| compound | symmetry | system | method | remark | result |
|---|---|---|---|---|---|
| H loss from cyclo[CCHCH2CH2CHCH]* to the surface, giving cyclo[CCHCH2CHCHCH]* + H*, on Co(0001) | - | - | rev-vdW-DF2 | this method missed its lab check | forward barrier Ea,fwd, referenced to the adsorbed reactant 0.26 eV |
| TiO2 (anatase) with mixed substitutional and interstitial Ga doping (3 in place of Ti and 1 interstitial per 12 f.u.) | - | lowest-energy config. found, stress σ = 0, s.g. P1, ideal anatase axes a ≤ b | PBEsol on r²SCAN+rVV10 geometries | this method missed its lab check | electronic dielectric constant along a 5.85; ε∞ (E ∥ b) 5.83; high-frequency relative permittivity parallel to the c axis 5.54 |
| aqueous reaction Al(OH)2(H2O)-OSi(OH)3 + Cl⁻ (Al–O cleavage, Al silicate cluster model) | - | explicit solvation by 3 further H2O, 1 mol dm⁻³ etchant, mechanism in which the metal first coordinates the new ligand | ωB97M-V/C-PCM//B3LYP-D4 | this method missed its lab check; the metal has fewer neighbors than in many solids, so may react far more easily than its film; the metal may hold too few waters; ωB97M-V's barriers on metals are below measured ones; forms with a further bridge, which can be much lower, were left out | Gibbs free energy barrier at 25 °C (largest rise from the reactants or any preceding minimum) 51.8 kJ mol⁻¹; decadic logarithm of the Eyring–Polanyi rate per bond in s⁻¹ at 25 °C with etchant at 1 mol dm⁻³ 3.7 |
| MAX-phase GaTi2N | - | r²SCAN geometry | HSE06 + Boltzmann transport with a constant mean free path | not checked against measurements | transverse orbital magnetoresistance Δρ/ρ at Bλ = 100 T nm (averaged over three axes) 1.6 %; transverse orbital magnetoresistance Δρ/ρ at Bλ = 1000 T nm (averaged over three axes) 39 %; longitudinal orbital magnetoresistance Δρ/ρ at Bℓ = 100 T nm, averaged over three axes 0.53 %; longitudinal orbital magnetoresistance Δρ/ρ at Bℓ = 1000 T nm, averaged over three axes 10 % |
| SiBCN (amorphous, 8 at% H, model formula Si28B24N54C8H10) | - | reaction B-N + HF → B-F + H-N of one molecule with one B-N bond, mean of representative bonds, n = 3 | r²SCAN on r²SCAN+rVV10 geometries | the same calculation in r2SCAN+rVV10 missed its lab check on reaction energies; the glass is a bond-switching model; this glass's gap and easiest reactions may be those of defects; many such bonds gave no path; at some sites the attacked bond doesn't fully break | net reaction energy E_rxn (reference: molecule in vacuum and empty glass matrix, negative values favorable) -0.53 eV |
| Si-I | - | Co at an interstitial site (Co_i), in the energetically most favorable arrangement on its migration route | r2SCAN | a rival form or path lies close; this method missed its lab check | Ω_rel at q = 0 -0.8 Å3 |
| amorphous In-Ga-Zn oxide (In:Ga:Zn = 4:1:1) | - | In atom (bonded to 6 O; 2.56 Å from the defect) at interstitial H (charge -1; as a hydroxyl; nearest metals In at 2.3 Å, Zn at 2.4 Å, In at 2.6 Å, In at 2.7 Å and In at 3.4 Å) | LAK on r²SCAN geometries | such values missed their lab check, which had only other elements; a learned potential made the glass; it may ionize in a larger cell; metals trap two of the electrons, and in HSE06 such forms are almost never as stable as charge +1; includes a lasting rearrangement of the glass; the sign means little, as η is near 1 | ¹¹⁵In NQCC (C_Q) 234 MHz |
| a shorted capacitor of polar (Pca21) Hf0.5Zr0.5O2 (111) between Ru(0001) electrodes | - | 6 cation planes thick, ordered alloy, hcp Ru strained to fit the film, abrupt single-domain model, polarization counted from cubic fluorite, with La in place of all the outermost cations and 1/2 O removed for each outermost cation at its top interface, polarized toward the top interface, at the interface that the polarization points away from | r²SCAN+rVV10 | not checked against measurements | N_contacts/A for Hf(film)–Ru(electrode) 15.5 per nm²; min. contact length (film Hf to electrode Ru) 3.00 Å; mean contact distance between the film's hafnium and the electrode's ruthenium atoms 3.43 Å |
| gaseous InCl2(hmds) | - | hmds: bis(trimethylsilyl)amido | PBE0-D3(BJ) | - | In-Cl bond length (central atom to ligand) 2.318 Å; In-N bond length (central atom to ligand) 2.017 Å; q_IAO of the central In 1.05 e; QTAIM atomic charge q(In) at the central atom 1.65 e |
| the gas-phase dissociation TaMeCl4 → TaMeCl3 + Cl | - | - | B2GP-PLYP-D3(BJ)//ωB97X-D3(BJ) | not checked against measurements | bond dissociation energy at 0 K 3.94 eV |
| zinc-blende Ge0.5Si0.5 | - | P at an interstitial site (P_i), ordered cell, defect charge +1, defect density 1e20 cm⁻³, scattering by free carriers not included | HSE06 (partly with r²SCAN force constants) + T-matrix and Boltzmann transport | the same calculation in r2SCAN missed its lab check on dopants that give free carriers; from a small supercell, whose images affect the defect strongly; the real, disordered material conducts heat much less well; rough, as an atom is too loosely held to be harmonic | loss of lattice thermal conductivity (LTC) at 300 K 55 %; additional thermal resistivity at 300 K 9.2 m K/kW |
| amorphous SiO2 with a surface OH density of 4.1 nm⁻² | - | adsorbed product of the step O-H* + O-Si(nPr)(OMe)2* → (O)2Si(nPr)(OMe)* + MeOH (earlier: Si(nPr)(OMe)3 binds at O-H and loses OMe as MeOH), surface coverage 0.69 nm⁻² | r²SCAN on r²SCAN+rVV10 geometries | one small patch, and a learned potential made the glass; the surface is metastable, as it has a lower form; the product may have lower forms | adsorption-induced vacuum level shift ΔE_vac (relative to the surface without adsorbate) -0.48 eV |
| wurtzite AlN | P63mc | Ge-for-Al substitution (Ge_Al), net spin moment: 1 μB for charge 0, 0 μB for charge -1 | r2SCAN | one charge is never the lowest (negative U); this method missed its lab check | (0/−1) CTL above the VBM 3.75 eV; (0/−1) CTL below the CBM 1.16 eV |
| an isolated pair of neutral Li and Y atoms | - | lowest electronic state found, relative to the separate atoms | scalar-relativistic MP2 | not checked against measurements | two-body interaction energy at 0.1 Å separation 8118.3 eV; two-body interaction energy at 0.125 Å separation 5621.3 eV; two-body interaction energy at 0.15 Å separation 4067.9 eV; two-body interaction energy at 0.2 Å separation 2352.8 eV; two-body interaction energy at 0.25 Å separation 1513.3 eV; two-body interaction energy at 0.3 Å separation 1048.5 eV |
| amorphous InGaZnO4 with a low mass density of 5.24 g cm⁻³ | - | O atom (bonded to 2 Ga and 1 Zn; 3.30 Å from the defect) at interstitial H (charge -1; as H on metal; nearest metals Zn at 1.6 Å, In at 2.0 Å, Ga at 2.9 Å, Ga at 3.1 Å and In at 3.3 Å) | LAK on r²SCAN geometries | such values missed their lab check; a learned potential made the glass; usually not the lowest form at this charge | C_Q(¹⁷O) 5.33 MHz |
| a-In-Ga-O (cation ratio In:Ga = 3:1) | - | O atom (neighbours In at 2.09 Å (which has 6 O), In at 2.13 Å (5 O), In at 2.13 Å (5 O)), defect-free cell from quench 1, reconstructed into a lower-energy geometry, 1 eV spectral smearing, energy scale anchored to the experimental peak of ZnO | r²SCAN with a full core hole | not checked against measurements; a learned potential made the glass | O K-edge XAS peak cross-section (1st of 3 peaks) 0.89 Mb; O K-edge XAS peak cross-section (peak 2 of 3) 0.88 Mb; σ_abs at the 3rd of 3 O K-edge peaks 0.41 Mb |
| slab model of the tetragonal ZrO2 (110) surface (P42/nmc, free-standing, 12 cation layers) | - | hkl relative to a 3.6 Å × 3.6 Å × 5.2 Å cell, unpassivated | r²SCAN+rVV10 | the same calculation in HSE06 missed its lab check; it may have no barrier to the lower form; only metastable; the k-mesh can miss a band edge | mean bulk-based ionization potential (IP) of the top and bottom surfaces 8.04 eV |
| MoHCl3···AlH2Cl product complex formed by gas-phase ligand exchange between MoCl4 and AlH3 | - | S = 1 | PBE0-D3(BJ)//ωB97X-D3(BJ) | not checked against measurements | H − H(separated reactants) at 298 K -169.7 kJ mol⁻¹ |
| Si–Sn oxidation reaction between HO2⁻ and the SiH2(OH)–SnH3 molecular cluster model of SiGeSn in aqueous solution | - | multistep oxidation in 1 M etchant with 3 extra explicit solvent waters | r²SCAN-D4/SMD//B3LYP-D4 | this method missed its lab check | Gibbs free energy barrier at 25 °C (largest rise from the reactants or any preceding minimum) 36.0 kJ mol⁻¹; decadic logarithm of the Eyring–Polanyi rate per bond in s⁻¹ at 25 °C with etchant at 1 mol dm⁻³ 6.5 |
| the reaction Ti(CH3CH(CH3)O)3(NH3)* → Ti(CH3CH(CH3)O)3(NH2)* + H* on N/Ti-terminated TiN(100) | - | - | harmonic transition-state theory on RPBE//rev-vdW-DF2 | - | log10 k_fwd (s⁻¹) at 200 °C 6.5; log10 k_fwd (s⁻¹) at 300 °C 7.5; log10 k_fwd (s⁻¹) at 400 °C 8.2; lg(k_rev/s⁻¹) at 300 °C, site-normalised, unit coverages 1.3 |
| (001)-oriented TiO2/SnO2 superlattice in the rutile structure | - | 7 and 1 cation planes in turn, stress-free, space group Pmna, the ideal rutile cell's axes a ≤ b, single domain at 0 K and fixed strain | LDA | the same calculation in r2SCAN+rVV10 missed its lab check; undoped rutile TiO2 comes out much too soft | dielectric constant κ normal to the layers, averaged over the field range ±1 MV/cm 170; change in cross-plane polarization from 0 to 1 MV/cm 14.92 μC/cm²; energy storage density (ESD) for a cross-plane field of 1 MV/cm 6.90 J/cm³ |
| nitrogen at the Σ3 (111)[1-10] symmetric tilt grain boundary in fcc rhodium | - | solute concentration at the boundary of 1 atom/0.75 nm² | r2SCAN | only its sign was checked against measurements; the host has moments that may be an artifact | Rice-Wang change in work of separation per solute atom, solute at its most stable site on either fracture surface (negative if embrittling) -2.21 eV; W_sep(segregated) − W_sep(clean), solute at the lowest-energy site on either fracture surface -0.47 J m⁻² |
| Ta(CH3)* ⟶ Ta* + CH3* dissociation on the Si-terminated (10-12) facet of TaSi2 | - | - | r²SCAN+rVV10//rev-vdW-DF2 | this method puts whole depositions too far uphill | ΔEr (each adsorbed species calculated separately) 0.44 eV |
| TiSi | Pnma | B trapped at a vacancy of Ti, B next to 3 Si and 6 Ti, host Si displaced off the lattice sites | r2SCAN | - | closest B-Si contact 2.01 Å; closest B-Ti contact 2.44 Å; off-centre distance of boron from the closest ideal silicon site (vacated) 0.39 Å; separation between the boron atom and the closest vacant titanium lattice site 3.0 Å |
| the aqueous cleavage of the Si-Cl bond of Si(OH)3-Cl by HF | - | 3 further explicit waters, etchant at 1 mol/L, direct path with no adduct | ωB97M-V/C-PCM//B3LYP-D4 | this method missed its lab check | Gibbs free energy of association of the separated reactants into the reactant complex at 25 °C 20.4 kJ mol⁻¹; G_rel of the TS (Si–F formation + Si–Cl scission + 2 H transfers, 25 °C, zero at isolated reactants) 50.7 kJ mol⁻¹; relative Gibbs energy of the post-reaction complex (25 °C, separated reactants as zero) -28.7 kJ mol⁻¹ |
| interstitial H in amorphous In-Ga-Zn oxide (In:Ga:Zn = 2:1:1) | - | charge -1, as a hydroxyl whose O is bonded to Ga at 2.06 Å, In at 2.12 Å, Zn at 2.21 Å, with the next O 1.88 Å from H | r2SCAN | a learned potential made the glass; this method's wavenumbers just missed their lab check | ω(O-H), harmonic stretch 3440 1/cm; O-H bond length 0.980 Å; H Bader charge 0.59 e |
| δ-ZnCl2 (100) slab | - | reaction Zn* + THF(g) → Zn(THF)* at a top Zn atom (originally bonded to 4 Cl), periodic surface cell, 1.82 nm² in area | RPBE//r²SCAN+rVV10 | not checked against measurements | reaction energy of the ligand's uptake 0.18 eV |
| amorphous HfO2 with 6.7 OH per nm² | - | reaction RuCpEt(CO)2 → Ru(C5H5)(CO)2* + Et* (RuCpEt(CO)2 = dicarbonyl(cyclopentadienyl)(ethyl)ruthenium), 1.19 nm² cell, gas at 10 Pa | transition-state theory on optB88-vdW//r²SCAN+rVV10 | r2SCAN+rVV10 missed its lab check on sticking probabilities; a lower path may exist; a structure isn't fully relaxed; one patch of a glass that a learned potential made; the product can fall back, so it assumes a further step that takes 1 s; the saddle may be that of another motion; with estimated vibrations | log10 of net reaction events per site per second at 150 °C, disregarding competing reactions -18.1; log10 of net reaction events per site per second at 250 °C, disregarding competing reactions -17.4; log10 of net reaction events per site per second at 350 °C, disregarding competing reactions -17.0; log10 of net reaction events per site per second at 450 °C, disregarding competing reactions -16.7 |
| MoN | Pnma | Al on N's site | r2SCAN | not checked against measurements; the perfect host can distort, which makes this less sure | defect formation energy of dissolved Al, chemical potentials set by bulk Al and N2 6.45 eV |
| thermally driven ALD of molybdenum on Mo(321) with [Mo(η5-C5H5)(CO)2(NO)] in the first half-cycle and H2O in the second | - | doses: 10 Pa for 2 s then 100 Pa for 10 s, with 5 s purges | a mean-field microkinetic model on optB88-vdW//rev-vdW-DF2 (worse than guessing on published processes) | this model missed its lab check; every site acts as a step edge in the model; the model has no sink for the precursor's carbon, so any that stays limits growth; saturation is unsure, as dense layers rebuild the surface | minimum ALD-window substrate temperature (50–400 °C scanned) 325 °C |
| rhombohedral TiBaO3 | - | F at an interstitial site (F_i), using elemental reference phases for the atomic chemical potentials | r²SCAN with HSE06 band edges | a lower state may be missing; not checked against measurements | defect formation energy E^f for a mid-gap Fermi level -0.54 eV; most stable charge state with the Fermi level at midgap 1 e |
| In-Ga-Zn oxide (amorphous, 3:2:1 metal atomic ratio) | - | In atom (neighbours O at 2.14, 2.14, 2.19, 2.20 and 2.31 Å; H at 1.86 Å; nearest metal Ga at 3.01 Å; 1.86 Å from the defect) at an O vacancy holding one H (charge +1; as H on metal; the missing O was bonded to 3 In and 1 Ga; nearest metals Ga at 2.1 Å, In at 2.2 Å, In at 2.3 Å, In at 2.6 Å and Zn at 3.6 Å) | HSE06 ΔSCF on r²SCAN geometries | not checked against measurements; a learned potential made the glass; without the cell's charged background, about 0.2 eV higher per unit of positive charge | In 3d XPS binding energy shift vs. the mean over In atoms in the defect-free film -0.03 eV |